DFT results

Within r²SCAN+rVV10, Co2Se2ICl (space group Pmm2) is found to have a mass density of 5.66 g/cc, an E_hull (compound itself excluded from the hull) of 107 meV per atom, a cohesive energy of 3.43 eV/atom and a Fermi-level density of states of 0.12 per eV per atom.
Sb2S (space group P-3m1) was studied in r²SCAN+rVV10, where its mass density equals 5.57 g/cc, its E_hull (compound itself excluded from the hull) equals 66 meV per atom, its cohesive energy equals 3.00 eV/atom and its Fermi-level density of states equals 0.04 per eV per atom.
KTi4S8 (space group R-3m) was studied in r2SCAN, where its mass density equals 2.51 g/cc, its E_hull (compound itself excluded from the hull) equals -1 meV per atom, its cohesive energy equals 4.92 eV/atom and its Fermi-level density of states equals 0.42 per eV per atom.
Within r2SCAN, Bi2O2(SO4) (space group C2/c) is found to have a mass density of 7.68 g/cc, an E_hull (compound itself excluded from the hull) of -44 meV per atom and a cohesive energy of 4.21 eV/atom.
ScPd2In2 (space group P-3m1) was studied in r2SCAN, where its mass density equals 8.13 g/cc, its E_hull (compound itself excluded from the hull) equals 6 meV per atom, its cohesive energy equals 4.15 eV/atom and its Fermi-level density of states equals 0.32 per eV per atom.
La2Be2O5 (lanthanum beryllate) (space group C2/c) was studied in r2SCAN, where its mass density equals 6.07 g/cc, its E_hull (compound itself excluded from the hull) equals 10 meV per atom and its cohesive energy equals 6.66 eV/atom. Experiment gives it a density of 6.061 g/cm³ (monoclinic, single crystal, X-ray density, X-ray diffraction).
YPtAs (space group P63/mmc) was studied in r²SCAN+rVV10, where its mass density equals 9.96 g/cc, its E_hull (compound itself excluded from the hull) equals -21 meV per atom, its cohesive energy equals 5.89 eV/atom and its Fermi-level density of states equals 0.22 per eV per atom.
MnNiBi (space group F-43m) was studied in r2SCAN, where its mass density equals 9.63 g/cc, its E_hull (compound itself excluded from the hull) equals 84 meV per atom, its cohesive energy equals 3.50 eV/atom and its Fermi-level density of states equals 0.32 per eV per atom.